First-principles data

formula, symmetry, case, functional, remark, effective mass of electrons [m_0]
magnesium germanium nitride, P3m1, "+3% equibiaxial strain in (0001), other strain components zero", r2SCAN, doubtful: the gap is so narrow that the bands may be inverted, 0.09